At the PBE0-D3(BJ)//ωB97X-D3(BJ) level, gaseous W(CO)5(N2) (name: pentacarbonyl(dinitrogen)tungsten) (remark: not checked against measurements) shows a vertical ionization energy of 8.36 eV, an adiabatic ionization energy of 8.29 eV, a vertical electron affinity of 0.68 eV, an adiabatic electron affinity (the anion is in loosely held pieces) of 1.24 eV and an anion vertical detachment energy (the anion is in loosely held pieces) of 2.47 eV.